{"formula": "rhombohedral Sn2Ni2NbSc", "sg": "No. 160", "xc": "r²SCAN+rVV10", "average volume per atom [Å³/atom]": 18.1}
{"formula": "monoclinic Y4C7", "sg": "No. 14", "xc": "r²SCANh", "magnetic moment per atom [μ_B/atom]": 0.00}
{"formula": "sulvanite copper niobium sulfide (111)", "xc": "r2SCAN meta-GGA", "remark": "may be polar", "γ_surf [J/m2]": 0.68}
{"formula": "trigonal Zr3NaTe6", "sg": "No. 162", "xc": "r²SCAN+rVV10", "ρ [g/cc]": 5.56, "energy relative to competing phases [meV atom⁻¹]": -1, "atomization energy per atom [eV/atom]": 4.50, "density of states at the Fermi level [per eV per atom]": 0.38}
{"formula": "monoclinic SnMgF4 (100)", "sg": "No. 5", "xc": "r²SCAN+rVV10", "semilocal EA [eV]": 2.46, "semi-local DFT ionization potential (IP) [eV]": 6.32}
{"formula": "CsPbIBr2", "sg": "Pnma", "xc": "r²SCAN+rVV10", "average volume per atom [Å³/atom]": 39.5}
{"formula": "cubic Sc4C", "sg": "No. 221", "case": "spin-restricted", "xc": "r2SCAN meta-GGA", "ρ [g/cc]": 3.16, "atomization energy per atom [eV/atom]": 4.92, "density of states at the Fermi level [per eV per atom]": 1.61}
{"formula": "cubic ScHo3O6", "sg": "No. 206", "case": "spin-restricted", "xc": "r2SCAN meta-GGA", "average volume per atom [Å³/atom]": 13.9}
{"formula": "orthorhombic HgSrSiSe4", "sg": "No. 40", "xc": "r²SCAN+rVV10", "magnetic moment per atom [μ_B/atom]": 0.00}
{"formula": "FeRh4Si2", "sg": "Pnma", "case": "(102) surface", "xc": "r2SCAN meta-GGA", "γ_surf [J/m2]": 2.16}
{"formula": "monoclinic Cu2Sc5", "sg": "No. 15", "xc": "r2SCAN meta-GGA", "average volume per atom [Å³/atom]": 20.6}
{"formula": "rhombohedral ZnCd4Te5", "sg": "No. 160", "xc": "r²SCAN+rVV10", "electron density-of-states effective mass [mₑ]": 0.10, "valence-band DOS effective mass [mₑ]": 1.29, "closest approach in energy of the next band to the lowest conduction band in the vicinity of the CBM [eV]": 0.61, "lightest principal electron mass [mₑ]": 0.10, "heaviest principal electron mass [mₑ]": 0.12, "energy of the lowest opposite-spin conduction state above the conduction band minimum [eV]": 0.00}